Computed values

Ta2Ni3Si [P63/mmc], wavelength: 633, thickness: 10 | PBEsol, from the optical spectrum | plasma frequency ω$_{p}$ of the free electrons: 2.97 eV
Sc2Zr3N4 [P-3m1] | r2SCAN, from the optical spectrum | plasma frequency ω$_{p}$ of the free electrons: 2.81 eV
Mo$_{3}$Ti$_{5}$ [Pmm2, No. 25] | r2SCAN+rVV10, from the optical spectrum | plasma frequency ω$_{p}$ of the free electrons: 4.52 eV
PuRh$_{2}$Si$_{2}$ [I4/mmm, No. 139] | r2SCAN, from the optical spectrum | plasma frequency ω$_{p}$ of the free electrons: 1.84 eV
Ca3YSe4 [Cmmm] | r2SCAN+rVV10, from the optical spectrum | plasma frequency ω$_{p}$ of the free electrons: 3.39 eV
rock-salt ThN [Fm-3m] | r2SCAN, from the optical spectrum | plasma frequency ω$_{p}$ of the free electrons: 6.67 eV
AuSb [Fm$\bar{3}$m, No. 225], wavelength: 633, thickness: 10 | r2SCAN, from the optical spectrum | plasma frequency ω$_{p}$ of the free electrons: 9.93 eV
BiGeIn [Pnma, No. 62] | r2SCAN+rVV10, from the optical spectrum | plasma frequency ω$_{p}$ of the free electrons: 6.21 eV
C14 Laves phase ScTc$_{2}$ [P6$_{3}$/mmc, No. 194] | r2SCAN, from the optical spectrum | plasma frequency ω$_{p}$ of the free electrons: 4.39 eV
La4Cu3Sb8 [I-42m] | r2SCAN, from the optical spectrum | plasma frequency ω$_{p}$ of the free electrons: 4.50 eV
Li$_{5}$N$_{3}$Ni$_{3}$ [P$\bar{6}$2m, No. 189] | r2SCAN, from the optical spectrum | plasma frequency ω$_{p}$ of the free electrons: 5.11 eV
AsInNi$_{5}$ [P4/mmm, No. 123] | r2SCAN, from the optical spectrum | plasma frequency ω$_{p}$ of the free electrons: 2.82 eV